{"compound": "monoclinic Fe₃Mn", "space_group": "P2/m", "method": "PET-OMat-S (machine-learned potential)", "lowest zone-center optical phonon frequency (negative if imaginary) [cm^-1]": 158.5}
{"compound": "NaPbHfNbO6", "space_group": "F-43m", "method": "SevenNet-l3i5+D3(BJ) (machine-learned potential)", "lowest zone-center optical phonon frequency (negative if imaginary) [cm^-1]": -139.0}
{"compound": "orthorhombic Sc₃InGaN₅", "space_group": "Imm2", "method": "MACE-MPA-0 (machine-learned potential)", "lowest zone-center optical phonon frequency (negative if imaginary) [cm^-1]": -87.18}
{"compound": "monoclinic C₂H₄Sb₄", "space_group": "Cc", "system": "external pressure of 1.5 GPa", "method": "r2SCAN+D3(BJ)", "lowest zone-center optical phonon frequency (negative if imaginary) [cm^-1]": 55.02}
{"compound": "rhombohedral CuAuSn₆", "space_group": "R-3", "method": "SevenNet-0 (machine-learned potential)", "lowest zone-center optical phonon frequency (negative if imaginary) [cm^-1]": 39.33}
{"compound": "rhombohedral Cu₂TeBr₆", "space_group": "R-3", "method": "rev-vdW-DF2", "lowest zone-center optical phonon frequency (negative if imaginary) [cm^-1]": 42.93}
{"compound": "Ag2SnCl6", "space_group": "R-3", "method": "PET-MAD-S 1.6+D3(BJ) (machine-learned potential)", "lowest zone-center optical phonon frequency (negative if imaginary) [cm^-1]": 32.15}
{"compound": "C26H10N4", "space_group": "P-1", "system": "at 8 GPa", "method": "PET-OMat-S+D3(BJ) (machine-learned potential)", "lowest zone-center optical phonon frequency (negative if imaginary) [cm^-1]": 66.99}